{"compound": "Mo2TeS7", "space_group": "#1", "method": "r²SCAN+rVV10", "ΔEf [eV/atom]": -0.5}
{"compound": "potassium nickel arsenide K2NiAs2", "space_group": "#63", "method": "DFT-HSE06", "calculated minimum direct energy gap [eV]": 1.40, "calculated band-gap energy (incl. SOC) [eV]": 1.40}